## zinc-blende SiGe (F-43m), Cu on Si's site, an ordered alloy, in its lowest form at each charge
HSE06 results
remark: the spin is unsure; not checked against measurements
change in formation energy at a hydrostatic volume change of -1.5% (charge -1, Fermi level at the valence band top): -16 meV
change in formation energy at a hydrostatic volume change of +1.5% (charge -1, Fermi level at the valence band top): 12 meV
change in formation energy at -2% biaxial strain in the (001) plane in the most favourable orientation (charge -1, Fermi level at the valence band top): -299 meV
change in formation energy at +2% biaxial strain in the (001) plane in the most favourable orientation (charge -1, Fermi level at the valence band top): -424 meV
change in formation energy at -1% strain under uniaxial stress along [110] in the most favourable orientation (charge -1, Fermi level at the valence band top): -136 meV
change in formation energy at +1% strain under uniaxial stress along [110] in the most favourable orientation (charge -1, Fermi level at the valence band top): -102 meV

## trimethylsilylated α-cristobalite SiO2(101) (2.4 OSiMe3/nm², 2.4 OH/nm²), C atom (in a molecule with no bond to the surface; bonded to 2 O and C) of intact adsorbed acetic acid, coverage 0.61 per nm²
r²SCAN on r²SCAN+rVV10 geometries results
remark: one of several forms of this termination; at best metastable, as a reacted form is lower
Bader charge of C (ground state): 1.62 e

## S atom occupying a grain-boundary interstice in hcp Ru, asymmetric 70° boundary, (10 -6 -4 1)/(8 -6 -2 -9), site ranked 11 of 76 from the most stable by a learned potential, 0.99 solute atoms per nm²
r2SCAN results
remark: not checked against measurements
segregation energy from its most stable site in bulk Ru (negative if bound): -2.63 eV

## strontium-doped HfO2 in the polar Pca2_1 phase, Sr on 3.12% of cation sites with compensating V_O on 1.56% of O sites, clamped to the polar phase's (111) plane at -2% biaxial strain, in its own lowest orientation, one quasi-random Hf31SrO63 cell
r²SCAN+rVV10 results
effective coordination number of Sr: 6.2
mean bond length of Sr: 2.420 Å
effective coordination number of Hf: 6.7
mean bond length of Hf: 2.114 Å
effective coordination number of O: 3.4
mean bond length of O: 2.115 Å